We ran DD-PBE0 on HSE06 geometries on vanadium on the Ga site in β-Ga$_2$O$_3$ in C2/m (charge +1, spin 1/2, on the Ga site with 6 O at a mean 2.00 Å, about Cs symmetry, nucleus: V with 6 O at 1.87 to 2.07 Å, part of the defect and with the most spin) (remark: transition-metal guests' couplings missed their lab check; the orbital term is left out, and may be large) and found that its isotropic ⁵¹V hyperfine coupling constant is -114 MHz and its dipolar ⁵¹V hyperfine coupling T (A∥ = a$_{iso}$ + 2T) is -110 MHz.

When a pair made of substitutional Au and the vanadium interstitial in diamond cubic Si (charge 0, spin 1, about C3v symmetry, nucleus: V with 9 Si at 2.46 to 2.75 Å and 1 Au at 2.58 Å, part of the defect and with the most spin) is calculated with PBEsol on HSE06 geometries (remark: transition-metal guests' couplings missed their lab check; the orbital term is left out, and may be large), the isotropic ⁵¹V hyperfine coupling constant is -61.1 MHz and the dipolar ⁵¹V hyperfine coupling T (A∥ = a$_{iso}$ + 2T) is -22.7 MHz.

We ran DD-PBE0 on HSE06 geometries on vanadium on the Si site in beta-N$_4$Si$_3$ in P6$_3$/m (charge -1, spin 1, about Cs symmetry, nucleus: V with 4 N at 1.88 to 1.94 Å, part of the defect and with the most spin) (remark: transition-metal guests' couplings missed their lab check; the orbital term is left out, and may be large) and found that its isotropic ⁵¹V hyperfine coupling constant is -96.9 MHz and its dipolar ⁵¹V hyperfine coupling T (A∥ = a$_{iso}$ + 2T) is -17.6 MHz.

When vanadium on the Mg site in rock salt MgO (charge +2, spin 1/2, about D4h symmetry, nucleus: V with 6 O at 1.90 to 1.99 Å, part of the defect and with the most spin) is calculated with PBEsol on HSE06 geometries (remark: transition-metal guests' couplings missed their lab check; the orbital term is left out, and may be large), the isotropic ⁵¹V hyperfine coupling constant is -116 MHz and the dipolar ⁵¹V hyperfine coupling T (A∥ = a$_{iso}$ + 2T) is -102 MHz.

When a pair made of vanadium on the Si site and a C interstitial in 4H-CSi in P6$_3$mc (4H polytype, charge 0, spin 1/2, on the quasi-cubic site of Si, about Cs symmetry, nucleus: V with 5 C at 1.87 to 2.04 Å, part of the defect and with the most spin) is calculated with r2SCAN on HSE06 geometries (remark: transition-metal guests' couplings missed their lab check; the orbital term is left out, and may be large), the isotropic ⁵¹V hyperfine coupling constant is -27.6 MHz and the dipolar ⁵¹V hyperfine coupling T (A∥ = a$_{iso}$ + 2T) is -45.7 MHz.